DFT results

PET-MAD-S 1.6 (machine-learned potential) predicts that a neutral Zr vacancy defect (Vac_Zr) in N3Nb2Zr (#155) (relative to the pure elements, supercell of 48 atoms) has an E_f of 3.0 eV.
PET-MAD-S 1.6 (machine-learned potential) predicts that a neutral Te interstitial (Te_i) in S3Se2TeZn6 (#8) (relative to the pure elements, supercell of 36 atoms) has an E_f of 3.2 eV.